First-principles data

Sc substituting for Zr (site 1 of 2) in ordered Zr0.8Ti0.2C (C2/m) (1 in 12) was studied in DFT (r2SCAN), where its energy of substitution equals 0.97 eV.
Sc substituting for Zr in zirconium molybdenum oxide (ZrMo2O8) (C2/c) (1 in 4) was studied in DFT (PBEsol), where its energy of substitution equals 2.83 eV.
Cd substituting for Zn (site 3 of 4) in Zn6SSe5 (Pmm2) (1 in 24) was studied in DFT (r2SCAN), where its energy of substitution equals 0.34 eV.
Cd substituting for In (site 1 of 4) in In4NPAs2 (Pm) (1 in 16) was studied in DFT (r2SCAN), where its energy of substitution equals 1.00 eV.
S substituting for P in Mg2Sn2PAs3 (C2) (1 in 4) was studied in r²SCAN+SOC (remark: doubtful: it includes the strain energy of another functional's geometry), where its energy of substitution equals -0.23 eV.
Within hybrid DFT (HSE06), Sb substituting for Pb (site 4 of 5) in Pb5SnSSe5 (P1) (1 in 15) (remark: doubtful) is found to have an energy of substitution of 1.39 eV.
Within hybrid DFT (HSE06), K substituting for Rb in rubidium copper oxide (RbCuO2) (C2/c) (1 in 8) (remark: doubtful: it includes the strain energy of another functional's geometry) is found to have an energy of substitution of -0.05 eV.
Within GAM, Al substituting for Ga in intermetallic Ba2Pt5Ga4 (Fmmm) (1 in 12) (remark: doubtful: it includes the strain energy of another functional's geometry) is found to have an energy of substitution of 0.48 eV.
Within r²SCAN+SOC, Ta substituting for Nb in intermetallic NbW6Mo (P4/mmm) (1 in 4) (remark: doubtful: it includes the strain energy of another functional's geometry) is found to have an energy of substitution of -0.17 eV.
Ga substituting for Al (13-fold site) in intermetallic TiFe2Al5 (I4/mmm) (1 in 20) was studied in hybrid DFT (HSE06) (remark: doubtful: the cells may differ in a second way, such as a distortion that only some of them made, so their differences needn't come from the stated change), where its energy of substitution equals 0.07 eV.
As substituting for Ge (site 7 of 7) in Pt5Ni3Ge7Si (Pm) (1 in 21) was studied in DFT (PBEsol), where its energy of substitution equals 0.38 eV.
Pd substituting for Pt in BaPtGe3 (I4mm) (1 in 5) was studied in DFT (PBEsol), where its energy of substitution equals 0.32 eV.
Within hybrid DFT (HSE06), V substituting for Si in La2SiO5 (P21/c) (1 in 4) is found to have an energy of substitution of 1.44 eV.
Within hybrid DFT (HSE06), Pt substituting for Cr in rock-salt CrN (Fm-3m) (1 in 16) (remark: not the ground state) is found to have an energy of substitution of 4.23 eV.
Within DFT (PBEsol), Ru substituting for Rh in intermetallic WRh3 (P63/mmc) (1 in 18) is found to have an energy of substitution of 0.14 eV.
S substituting for At (site 1 of 2) in LaFAt2 (R3m) (1 in 14) was studied in r²SCAN+D3(BJ), where its energy of substitution equals 1.44 eV.
Y substituting for Nb in Nb2AlC MAX phase (1 in 16) was studied in r²SCAN+D3(BJ)-ATM+SOC (remark: doubtful: it includes the strain energy of another functional's geometry), where its energy of substitution equals 0.95 eV.
O substituting for C (site 2 of 3) in Ti6C5F (C2/m) (1 in 20) was studied in DFT (PBEsol), where its energy of substitution equals -3.59 eV.
Cl substituting for Se in Cu2HgSnS3Se (Cm) (1 in 4) was studied in DFT (PBEsol) (remark: doubtful: it includes the strain energy of another functional's geometry), where its energy of substitution equals -0.09 eV.
Li substituting for Mg (next to 6 Mg and 8 Zn) in intermetallic Mg5PtZn4 (P4/mmm) (1 in 20) was studied in DFT (PBEsol), where its energy of substitution equals -0.19 eV.
Within PET-OMat-S (machine-learned potential), As substituting for Si in scandium palladium silicide (Sc6PdSi2) (P31m) (1 in 6) (remark: doubtful: the cells may differ in a second way, such as a distortion that only some of them made, so their differences needn't come from the stated change) is found to have an energy of substitution of -1.07 eV.
Within r²SCAN+D3(BJ)-ATM+SOC, Ge substituting for C in Ti3CN2 (P21/m) (1 in 4) is found to have an energy of substitution of 4.98 eV.
Se substituting for Cl in cesium sodium iron chloride (Cs2NaFeCl6) (I4/mmm) (1 in 18) was studied in PET-OMat-S (machine-learned potential), where its energy of substitution equals 2.54 eV.
Within DFT (PBEsol), P substituting for S in Cd3SSe2 (Cc) (1 in 6) is found to have an energy of substitution of 2.25 eV.